Simulation summary

clean Ru(0001) surface, reaction RuO4 → RuO3* + O* at a full inhibitor layer of pyridine (bound by pyridine → pyridine*; 2.5 per nm²), 1.57 nm² surface unit cell / r2SCAN+rVV10 (remark: an unconfirmed saddle; other bonds change too) / d_short(Ru-O) of the reacting pairs at the TS: 2.32 Å / longer reacting Ru-O distance at the transition state: 2.35 Å / Ru–Ru distance at the reaction center in the transition-state structure: 3.01 Å
amorphous SiO2 with 4.1×10¹⁴ OH/cm², reaction [C4H11O2Si]* + Ru(tmm)(CO)3 → [C4H11O2Si]Ru(tmm)(CO)2* + CO (Ru(tmm)(CO)3 = tricarbonyl(trimethylenemethane)ruthenium) at a full inhibitor layer of butyltrihydroxysilane (bound by Si(nBu)(OH)3 + H* → SiC4H11O2* + H2O; 2.8 per nm²), 1.45 nm² surface unit cell / r2SCAN+rVV10 (remark: an unconfirmed saddle; one patch of a glass that a learned potential made; the slab has a lower form) / Ru–O distance between the reacting atoms in the transition state: 2.69 Å / Ru–C distance between the reacting atoms in the transition state: 2.78 Å
amorphous HfO2 with 6.7 OH per nm², reaction [C5H7O2]* + Ru(tmm)(CO)3 → [C5H7O2]Ru(tmm)(CO)2* + CO (Ru(tmm)(CO)3 = tricarbonyl(trimethylenemethane)ruthenium) at a full inhibitor layer of acetylacetone (enol) (bound by Hacac + OH* → C5H7O2* + H2O; 3.3 per nm²), 1.19 nm² cell / r2SCAN+rVV10 (remark: one patch of a glass that a learned potential made) / Ru–O distance between the reacting atoms in the transition state: 2.77 Å / Ru–C distance between the reacting atoms in the transition state: 2.93 Å
amorphous TiO2 with 4.1 OH per nm², reaction [C5H7O2]* + Ru(tmm)(CO)3 → [C5H7O2]Ru(tmm)(CO)2* + CO (Ru(tmm)(CO)3 = tricarbonyl(trimethylenemethane)ruthenium) at a full inhibitor layer of acetylacetone (enol) (bound by Hacac + OH* → C5H7O2* + H2O; 2.0 per nm²), less one molecule per cell,, 1.46 nm² cell / r2SCAN+rVV10 (remark: an unconfirmed saddle; one patch of a glass that a learned potential made) / Ru–O distance between the reacting atoms in the transition state: 2.84 Å / Ru–C distance between the reacting atoms in the transition state: 2.82 Å
clean Cu(111) surface, reaction RuO4 → RuO3* + O* at a full inhibitor layer of diethyl sulfide (bound by Et2S → C4H9S* + ½ H2; 2.7 per nm²), less one molecule per cell,, 1.48 nm² surface unit cell / r2SCAN+rVV10 / Ru–O distance between the reacting atoms in the transition state: 2.55 Å / Ru–Cu distance between the reacting atoms in the transition state: 2.60 Å / O–Cu distance between the reacting atoms in the transition state: 1.89 Å